Within r2SCAN+U+rVV10, sinkankasite (MnAl(HPO4)2(OH)·6H2O) is found to have a nearest-neighbour bond length d(H–O) of 0.97 angstrom, a nearest-neighbour bond length d(P–O) of 1.52 angstrom, a nearest-neighbour bond length d(Al–O) of 1.85 angstrom and a nearest-neighbour bond length d(Mn–O) of 2.12 angstrom.